DFT results

Task: estimate the dielectric-dependent range-separated hybrid r2SCAN result for Au on Pt's site beside a vacancy of Se in free-standing monolayer 1T-PtSe2.
Answer: favoured charge state q for EF in the middle of the gap 0.00 e, largest stable q (signed) 1 e and minimum stable defect charge q_min -1 e